{"formula": "initially bare β-Si₃N₄(101̄0) surface at an adsorbed H coverage of 13.6 nm⁻²", "case": "reaction 1/2 H2(g) → H(surface), 1.32 nm² surface cell", "xc": "RPBE//r²SCAN+rVV10", "remark": "not checked against measurements; a rebuilt layer, which a real surface needn't reach", "mean reaction energy (from zero up to this coverage) [eV]": -0.83, "mean reaction energy (from 9.1 per nm² up to this coverage) [eV]": 0.30}
{"formula": "H-terminated 4H-SiC(0001̄) (one H per top C) with 12.2 H per nm² replaced by Br", "case": "reaction H(surface) + 1/2 Br2(g) → Br(surface) + 1/2 H2(g), 0.98 nm² surface cell", "xc": "HSE06//r²SCAN+rVV10", "remark": "r2SCAN+rVV10 missed its lab check on metals; a rebuilt layer, which a real surface needn't reach; on the hexagonally stacked one of this polytype's two terraces", "mean reaction energy (from zero up to this coverage) [eV]": 1.11}